monoclinic zirconium dioxide, pair made of titanium on the zirconium site and a native oxygen interstitial, charge -1, spin 1/2, about C1 symmetry, nucleus: Zr with 7 O at 2.06 to 2.28 Å, 3.2 Å from the atom with the most spin by HSE06 (remark: this charge is never the stable one; the isotropic part is numerically unsure by about 3 MHz; the isotropic part lacks core polarization) => principal ⁹¹Zr hyperfine value (smallest in size) 6.19 MHz, principal ⁹¹Zr hyperfine value (middle in size) 6.40 MHz, principal ⁹¹Zr hyperfine value (largest in size) 7.04 MHz
ordered Hf0.5Zr0.5O2 (Pc, No. 7), pair made of aluminum on the zirconium site and yttrium on the zirconium site, polar orthorhombic phase, Hf and Zr in alternate (001) planes, charge -1, spin 1/2, about C1 symmetry, nucleus: Zr with 7 O at 2.06 to 2.25 Å, 3.6 Å from the atom with the most spin by HSE06 (remark: this charge is never the stable one; the isotropic part is numerically unsure by about 3 MHz; the isotropic part lacks core polarization) => principal ⁹¹Zr hyperfine value (smallest in size) 4.03 MHz, principal ⁹¹Zr hyperfine value (middle in size) 4.77 MHz, principal ⁹¹Zr hyperfine value (largest in size) 5.00 MHz